[band alignment (HSE06, as a correction to r2SCAN)] Ca2V2O7 (space group P-1), (001) surface (remark: about 0.3 eV more on a face of like energy): hole barrier height Φh from GaN (HSE06) = 1.51 eV